Simulation summary

DFT-r2SCAN gives rhombohedral CoY₃O₆ (R3̄) a formation energy of -3.18 eV per atom.